Computed values

Q: What does r²SCAN give for the (010) surface of Bi5HgNa6 (Cmmm, #65)?
A: The E_surf is 0.31 J/m².

Task: estimate the r²SCAN result for the (100) surface of GaGe2LiSe6 (Cc, #9).
Answer: E_surf 0.31 J/m²

Q: What does r²SCAN give for the (0001) surface of Ba2CdO6Te (R-3, #148) (remark: may be polar)?
A: The E_surf is 1.48 J/m².

Q: What does r²SCAN give for the (013) surface of La3Mg4Si4 (Immm)?
A: The E_surf is 1.03 J/m².

Q: What does PBEsol give for the (10-11) surface of sudburyite (PdSb)?
A: The E_surf is 0.87 J/m².

Q: What does r²SCAN give for the (10-10) surface of Rh12Sn7Sr2 (P-6, #174)?
A: The E_surf is 1.27 J/m².

Task: estimate the r2SCAN+rVV10 result for the (20-1) surface of Ag2GeHgS2Se2 (C2, #5) (remark: perhaps lowered by a distortion).
Answer: E_surf 0.45 J/m²

Q: What does r²SCAN give for the (20-1) surface of NdCd4O(BO3)3 (Cm)?
A: The E_surf is 0.68 J/m².

Task: estimate the r²SCAN result for the (111) surface of IrMnSi (Pnma, #62).
Answer: E_surf 2.00 J/m²

Task: estimate the r²SCAN result for the (10-10) surface of Sc7P3 (P63mc).
Answer: E_surf 1.38 J/m²

Task: estimate the r²SCAN result for the (01-2) surface of La7Nb3O30W4 (P-1, #2).
Answer: E_surf 0.60 J/m²

Task: estimate the r²SCAN result for the (111) surface of L12 Co3Ti (Pm-3m, #221).
Answer: E_surf 2.42 J/m²

Task: estimate the r2SCAN+rVV10 result for the (10-10) surface of wurtzite BeO (P6_3mc, #186).
Answer: E_surf 1.79 J/m²

Task: estimate the r2SCAN+D4 result for the (001) surface of GeTe (Pnma, #62).
Answer: E_surf 0.30 J/m²

Task: estimate the r2SCAN+U result for the (101) surface of H4Ni3O5 (Pnma, #62).
Answer: E_surf 0.25 J/m²

Task: estimate the r²SCAN result for the (114) surface of Cu13Pd3 (P4/mmm, #123).
Answer: E_surf 1.54 J/m²